Computed values

When the reaction Mo(CO)6 → Mo(CO)5* + CO* on clean (111) surface of platinum (1.07 nm² surface unit cell) is calculated with r²SCAN+rVV10 (remark: this method missed its lab check on barriers; a lower, reacted state exists; its electronic state is in doubt), the activation energy E_a referenced to the adsorbed state is 0.06 eV.
When the gas-phase dissociation Al(SiCl3)Cl2⁻ → AlCl2 + SiCl3⁻ is calculated with ωB97M-V//ωB97X-D3(BJ) (remark: not checked against measurements), the dissociation energy D_0 is 1.79 eV.
When layered hexagonal (held flat) AlN with B on 16.7% of the cation sites (clamped to the wurtzite phase's (0001) plane at +2% biaxial strain, one quasi-random Al40B8N48 cell) is calculated with r²SCAN+rVV10, the CN_eff(Al) is 3.7, the mean interatomic distance from Al to its bonded neighbors is 1.862 Å, the CN_eff(B) is 2.8, the mean interatomic distance from B to its bonded neighbors is 1.497 Å, the CN_eff(N) is 2.9 and the mean interatomic distance from N to its bonded neighbors is 1.728 Å.
We ran ωB97X-D3(BJ) on gaseous MoH(O)(OSi(OSiH3)3)Br2 and found that its dipole moment is 2.34 D.
When an isolated neutral Al–Ga atom pair (most stable electronic state found, E = 0 for the dissociated atoms) is calculated with scalar-relativistic ωB97M-V (remark: not checked against measurements), the interaction potential at an internuclear distance of 0.5 Å is 796.1 eV, the interaction potential at an internuclear distance of 0.6 Å is 469.0 eV, the interaction potential at an internuclear distance of 0.7 Å is 276.6 eV, the interaction potential at an internuclear distance of 0.8 Å is 163.1 eV, the interaction potential at an internuclear distance of 0.9 Å is 99.54 eV and the interaction potential at an internuclear distance of 1 Å is 63.57 eV.
When AlN(10-10), with one NH2 on each top Al and one H on each top N, after adsorbing 1.1 HCl per nm² (surface unit cell of 0.93 nm²) is calculated with HSE06//r²SCAN+rVV10, the valence band maximum of the slab's upper half relative to vacuum is -6.42 eV and the local LUMO energy in the slab's upper half (vacuum level as zero) is -1.55 eV.
We ran HSE06 ΔSCF on r²SCAN+rVV10 geometries on Si₀.₅Ge₀.₅(100) with every Si–Ge dimer saturated by OH (on Si) and H (on Ge), adjacent dimers in a row oppositely oriented (remark: one random arrangement of the alloy; a 3p hole stands in for the 3d one) and found that its BE(Ge 3d5/2) relative to E_vac for interior atoms ~6 Å beneath the surface (single-line experimental calibration) is 33.42 eV.
We ran r²SCAN on H at a vacancy trap on the Ni sublattice of AlNi₃ (space group Pm3̄m) (H coordinated by 5 Ni) (remark: run without spin, though r2SCAN would give the crystal moments) and found that its ħω_min of the three H normal modes (frozen host) is 82 meV, its ħω_2 of H in the frozen host (ω_1 ≤ ω_2 ≤ ω_3) is 117 meV and its energy of the highest of the three local vibrational modes of H in a frozen host lattice is 117 meV.